gas-phase reaction Al(N(CH3)2)2Cp → Al(N(CH3)2)2 + Cp by optB88-vdW//PBE0-D3(BJ) (remark: not checked against measurements) => Δ_rH(298 K) 289.0 kJ mol⁻¹